Computed values

monoclinic HfO2 (P21/c), Vac_O-Mg_Hf associate, q = +1, S = 1/2, 3-fold coordinated O site with a mean Hf–O distance of 2.08 Å, approximate C1 symmetry; hybrid DFT (HSE06) (remark: this charge is never the stable one); total net spin on hafnium atoms -0.02 electrons; total net spin on magnesium atoms 0.00 electrons; total net spin on oxygen atoms 1.03 electrons
HfSiO4 (I41/amd), Vac_O, q = -3, S = 1/2, approximate Cs symmetry; hybrid DFT (HSE06) (remark: the state is in doubt); total net spin on hafnium atoms 0.48 electrons; total net spin on oxygen atoms 0.28 electrons; total net spin on silicon atoms 0.23 electrons